We ran DFT-HSE06 on a (010)-oriented slab of SiY₃ (roughly 14 Å in thickness, outermost Y sites occupied by Sc) and found that its calculated energy gap is 0.00 eV. When a neutral Nb-on-Ru antisite defect (Nb_Ru) (next to 1 Nb, 3 Ta and 4 Ti) in NbRu₆Ta₂Ti₃ [P3̄m1] (supercell size: 36 atoms, reference: pure elements) is calculated with DFT-r2SCAN, the formation energy E_f is 0.01 eV.